Computed values

crystal & space group & system & theory & VBM depth below vacuum [eV] \\
\hline
1T-SnSe$_2$ & P$\bar{3}$m1, No. 164 & freestanding sheet, 3 layers & HSEsol & 6.48 \\
GeSe & - & Te$_\text{Se}$ center in a sheet, 1 in 18 & LDA & 4.78 \\
Mg$_6$S$_3$Te$_2$Se & P31m, No. 157 & (10$\bar{1}$0) surface plane, 6.4 Å film & LDA & 6.11 \\
InAlO$_3$ & R3c, No. 161 & (11$\bar{2}$0) surface plane, 10.3 Å film & WC & 6.59 \\
KI & - & (001) film, about 10 Å thick & HSE06 & 6.41 \\
Ga$_2$In$_2$Te$_2$SeS & - & freestanding sheet & PBE & 5.54 \\
AlB$_2$P$_3$ & P3m1, No. 156 & (11$\bar{2}$0) surface plane, 8.5 Å film & RPBE & 4.97 \\
ilmenite-type TiMgO$_3$ & - & (11$\bar{2}$0) surface plane, 5.1 Å film & r²SCAN & 7.12 \\